{"compound": "Mo-Rh compound MoRh2", "space_group": "Pnma, orthorhombic", "method": "r²SCAN", "states at the Fermi level [per eV per atom]": 0.62}
{"compound": "AuIn3Sn2S8 (gold indium tin sulfide)", "space_group": "R3m, rhombohedral", "method": "r²SCAN", "states at the Fermi level per eV per atom of its element (Au 5d)": 0.014, "states at the Fermi level per eV per atom of its element (In 5s)": 0.001, "states at the Fermi level per eV per atom of its element (In 5p)": 0.003, "states at the Fermi level per eV per atom of its element (Sn 5s)": 0.11, "states at the Fermi level per eV per atom of its element (Sn 5p)": 0.029, "states at the Fermi level per eV per atom of its element (S 3p)": 0.057}
{"compound": "Cs2RbCd2Br7", "space_group": "I4/mmm", "method": "r2SCAN+rVV10 shifted to the HSE06 gap", "refractive index at long wavelengths": 1.83, "electronic permittivity": 3.36, "refractive index at 589 nm": 1.89, "birefringence at long wavelengths": 0.005, "birefringence at 589 nm": 0.005, "Abbe number": 18}
{"compound": "Rh3InSnS2 (rhodium indium tin sulfide)", "space_group": "R-3m, rhombohedral", "method": "r²SCAN", "shear modulus [GPa]": 64.3, "Young's modulus [GPa]": 163, "Poisson ratio": 0.27, "density [g/cm³]": 8.09, "hydrostatic bulk modulus [GPa]": 117, "universal anisotropy index": 0.27}
{"compound": "RbLiPdCl6 (rubidium lithium palladium chloride)", "space_group": "P312, trigonal", "method": "r2SCAN+rVV10", "electron mass (in the ab plane) [m_e]": 9.0, "electron mass (along c) [m_e]": 10}
{"compound": "Nb-Pt-Al compound Nb6PtAl", "space_group": "Pm-3, cubic", "method": "r²SCAN", "elastic constant (C11) [GPa]": 347, "elastic constant (C12) [GPa]": 115, "elastic constant (C44) [GPa]": 69.3}
{"compound": "Sc2VIr5B2 (scandium vanadium iridium boride)", "space_group": "P4/mbm, tetragonal", "method": "r²SCAN", "electrons per atom (filled shells, Sc 3d)": 1.8, "band centre from the Fermi level (filled shells, Sc 3d) [eV]": -3.40, "electrons per atom (filled shells, V 3d)": 3.8, "band centre from the Fermi level (filled shells, V 3d) [eV]": -2.63, "electrons per atom (filled shells, Ir 5d)": 7.9, "band centre from the Fermi level (filled shells, Ir 5d) [eV]": -3.97}
{"compound": "Sc2RuSi2 (scandium ruthenium silicide)", "space_group": "P4/mbm, tetragonal", "method": "r²SCAN", "quadrupole coupling size (Ru) [MHz]": 90.3, "highest NQR line (Ru) [MHz]": 27.1, "field gradient Vzz (Si) [×10²¹ V/m²]": 2.13, "field gradient's asymmetry (Si)": 0.02}
{"compound": "KZnMnBr5 (potassium zinc manganese bromide)", "space_group": "C2/c, monoclinic", "method": "r2SCAN+U+rVV10", "field gradient Vzz (K) [×10²¹ V/m²]": 1.75, "field gradient's asymmetry (K)": 0.10, "quadrupole coupling size (K) [MHz]": 2.55, "highest NQR line (K) [MHz]": 1.28, "field gradient Vzz (Zn) [×10²¹ V/m²]": -1.14, "field gradient's asymmetry (Zn)": 0.46}
{"compound": "Mn-Pd compound MnPd10", "space_group": "C2/m, monoclinic", "method": "r²SCAN", "elastic constant (C44) [GPa]": 89.0, "elastic constant (C55) [GPa]": 43.5, "elastic constant (C66) [GPa]": 88.3, "elastic constant (C15) [GPa]": -15.3, "elastic constant (C25) [GPa]": 0.4, "elastic constant (C35) [GPa]": 15.8}
{"compound": "BaSnTeO6", "space_group": "P312, trigonal", "method": "r²SCAN", "electron density of states mass [m_e]": 0.47, "effective density of conduction states at 300 K [per cm³]": 8.1e+18, "distance to the next conduction band [eV]": 2.86, "hole mass [m_e]": 5.5, "hole density of states mass [m_e]": 18, "effective density of valence states at 300 K [per cm³]": 1.9e+21}
{"compound": "LiSrFeF6 (lithium strontium iron fluoride)", "space_group": "P21/c, monoclinic", "method": "r2SCAN+U", "shear modulus [GPa]": 28.6, "Young's modulus [GPa]": 73.6, "Poisson ratio": 0.29, "density [g/cm³]": 3.73, "hydrostatic bulk modulus [GPa]": 56.8, "universal anisotropy index": 0.80}
{"compound": "KBi(SO4)2", "space_group": "R32, rhombohedral", "method": "r²SCAN", "hole mass (in the ab plane) [m_e]": 6.8, "hole mass (along c) [m_e]": 5.0}
{"compound": "CaNiTi2O6", "space_group": "C2/c", "method": "r2SCAN+U", "mean spins with what they induce (Ni) [μB]": 2}
{"compound": "FrSc(SeO4)2", "space_group": "P-3, trigonal", "method": "r²SCAN", "electron effective mass [electron masses]": 2.10}
{"compound": "SrIrCuGe2 (strontium iridium copper germanide)", "space_group": "I-4m2, tetragonal", "method": "r²SCAN", "resistivity times mean free path along worst axis [×10⁻¹⁶ Ω m²]": 15.4}